DFT results

Task: estimate the G0W0@HSE06 result for Ni2MgO4 (space group I4_1/amd).
Answer: least direct gap within one spin by G0W0 from HSE06 2.58 eV, splitting of the conduction edge between the spins by G0W0 from HSE06 0.62 eV, band gap by G0W0 from HSE06 2.21 eV and splitting of the valence edge between the spins by G0W0 from HSE06 0.87 eV